Simulation summary

1. C2Co2LaY in P-4m2, tetragonal, element: C, hole: whole: r2SCAN, with a whole hole (remark: may be 1 to 2 eV off in a magnet with no gap) first inflection point of the C K-edge with a full core hole 282.2 eV, C K-edge first-peak energy with a full core hole 283.0 eV, C K-edge XANES main peak position with a full core hole 287.5 eV
2. MnSiZr4 in P4/mcc, tetragonal, (101) face: r2SCAN workfunction 3.5 eV